DFT results

formula, symmetry, method, result
hexagonal HgW7Si14N28, P-6, r2SCAN, calculated density 5.39 g/cm³; energy above the convex hull of competing phases 13 meV/atom; cohesive energy (E_coh) 6.18 eV atom⁻¹
tetragonal YTc4Ge2, P42/mnm, r2SCAN, calculated density 9.10 g/cm³; energy above the convex hull of competing phases 15 meV/atom; cohesive energy (E_coh) 5.70 eV atom⁻¹; total DOS at the Fermi energy 0.62 per eV per atom